Simulation summary

HSE06 predicts that the (1 0 0) surface of BaMgAsH (P4/nmm, No. 129) (11.0 Å thin film) has an ionisation energy of 4.14 eV.
PBEsol gives the (11-20) surface of BaOsF6 (R-3) (7.5 Å film) a CBM depth below vacuum of 5.12 eV.
PBEsol predicts that a neutral vacant S site (site 2 of 5) in Hf2Zr2S5Se3 (P3m1, No. 156) (simulation box of 36 atoms) (remark: doubtful) has a net magnetic moment of the simulation cell (spin only) of 0.123 Bohr magnetons and a maximum local spin moment of 0.036 Bohr magnetons.
HSE06 predicts that a neutral vacant Mo site (site 3 of 3) in intermetallic NbMo5PtAg (Pmm2, No. 25) (simulation box of 32 atoms) has a DOS within ~0.4 eV of EF of 0.740 states/eV per atom.
PBEsol predicts that the (1 0 0) surface of zirconium aluminum silicide (Zr2AlSi2) (Immm, No. 71) (3.9 Å thin film) has a DOS within ~0.2 eV of EF of 0.765 states/eV per atom.
LDA gives the (11-20) surface of palladium germanide (Pd3Ge4) (R-3m, No. 166) (3.9 Å thin film) (remark: doubtful: it includes the strain energy of another functional's geometry) a surface energy per unit area of 1.18 J/m².
PBEsol gives the (10-10) surface of intermetallic CePd2In (P6_3/mmc, No. 194) (11.9 Å thin film) (remark: doubtful) a net magnetic moment μ of 0.01 Bohr magnetons per atom.
r2SCAN predicts that Ca3Ta3WN7Cl (R3m) (far pair) has an a of 6.332 Å, a unit cell dimension c of 34.99 Å and a shortest Cl–Cl distance of 4.741 Å.
LDA gives Ge replacing Ga in zinc gallium selenide (ZnGa2Se4) (P-42m, No. 111) (1 out of 8) (remark: doubtful) a net magnetic moment of the simulation cell (spin only) of 0.003 Bohr magnetons and a maximum local spin moment of 0.000 Bohr magnetons.
HSE06 gives the (11-20) surface of titanium niobium carbide (TiNb3C3) (R3m, No. 160) (7.7 Å thin film) (remark: doubtful: it includes the strain energy of another functional's geometry) a surface energy per unit area of 3.32 J/m².
HSE12s gives a (010) film of BeZnSe2 (about 8 Å thick ({110} on the underlying cubic axes), with Te for the outermost Se) a CBM depth below vacuum of 3.08 eV.
PBEsol predicts that HfH2Se2 (C2/m, No. 12) (remark: doubtful: it relaxed to a cell whose proportions differ from the given one's by over 8%) has a ΔHf of -0.79 eV per atom.